{"compound": "a-InGaZnO (In:Ga:Zn = 3:2:1)", "system": "In atom (bonded to 4 O; to 5 O without the defect; 3.29 Å from the defect) at interstitial H (charge -1; as H on metal; nearest metals Zn at 1.7 Å, In at 2.0 Å, Ga at 3.0 Å, In at 3.3 Å and Zn at 3.4 Å)", "method": "r²SCAN", "remark": "such values missed their lab check, which had only other elements; a learned potential made the glass; usually not the lowest form at this charge; includes a lasting rearrangement of the glass", "¹¹⁵In nuclear quadrupole coupling constant (C_Q) [MHz]": 298, "quadrupolar asymmetry": 0.66}
{"compound": "Zn on Si's site near the interface of amorphous SiO2 on amorphous InGaZnO4", "system": "0.5 Å into the amorphous SiO2 from interface 2, at a site bonded to 4 O", "method": "HSE06", "remark": "one site in one model; includes a wider rearrangement of the stack; not converged with the cell's size; this method missed its lab check; includes rebonding", "ε_vert(-1→-2) − E_VBM(a-InGaZnO₄) [eV]": 2.95, "relaxation energy after the vertical transition from charge -1 to -2 [eV]": 1.51, "ε_vert(-2→-1) − E_VBM(a-InGaZnO₄) [eV]": 0.28, "relaxation energy after the vertical transition from charge -2 to -1 [eV]": 1.17, "ΔQ (-1/-2) [amu^½ Å]": 6.6}
{"compound": "hexagonal GaN", "system": "iridium substituting for gallium (Ir_Ga), charge +1, spin 1/2, about Cs symmetry, nucleus: Ga with 4 N at 1.93 to 1.94 Å, 3.26 Å from the atom with the most spin, mean of 2 alike", "method": "DD-PBE0 on HSE06 geometries", "⁶⁹Ga quadrupole coupling constant [MHz]": 9.14, "spin density integrated over the atom's Voronoi cell [electrons]": 0.013}
{"compound": "bare anatase TiO2(101)", "system": "surface Ti atom (bonded to 5 O, and to I of the adsorbate; 0.8 Å below the adsorbate-free surface's top heavy atom) beside reacted SiH2I2 (split into H2ISi (on O and Ti) and I (on Ti)), coverage 0.86 per nm²", "method": "PBEsol ΔSCF on r²SCAN+rVV10 geometries", "remark": "its lab check passed, but had no case like this; other products may be lower; less sure, as electrons probably drifted into a level that the hole pulls down; less sure for a transition metal in a compound", "Ti 2p3/2 chemical shift referenced to the substrate's own Ti 2p3/2 line [eV]": -0.20}
{"compound": "AlSb", "space_group": "F4̄3m", "system": "decohesion between adjacent (110) planes, cleaved between atomic layers 2.18 Å apart, each surface terminated by both Al and Sb", "method": "r²SCAN", "areal density of broken bonds [per nm²]": 7.4, "longitudinal stiffness coefficient C_nnnn along the plane normal n [GPa]": 105}
{"compound": "vapor-phase ligand metathesis of Hf(CH₃)I₃ with Al(CH₃)₃ giving Hf(CH₃)₂I₂ and Al(CH₃)₂I", "method": "ωB97X-D3(BJ)", "entropy change of the reaction at 298 K and 1 bar [J/(mol K)]": 21.7, "change in zero-point energy on reaction [kJ mol⁻¹]": -1.6}
{"compound": "wurtzite-type AlN with calcium substituted on 8.33% and titanium on 8.33% of the cation sites", "system": "uniform switching path through layered-hexagonal, (0001) film, ε_biax = 0%, one quasirandom Al₄₀Ca₄Ti₄N₄₈ cell", "method": "PBEsol", "remark": "not checked against measurements", "barrier height for polarization switching [meV per formula unit]": 322.0, "energy of the switched state relative to the initial state, with the dopant sites unchanged [meV per formula unit]": 13.8, "Ps along c (ΔP/2) [μC/cm²]": 125.6}
{"compound": "α-Al₂O₃", "system": "complex of lanthanum substituting for aluminum and carbon substituting for aluminum (La_Al–C_Al), C1-symmetric defect with net charge +2", "method": "PBEsol at r²SCAN's lattice", "average distance between the defect C atom and 3 neighboring O atoms [Å]": 1.298}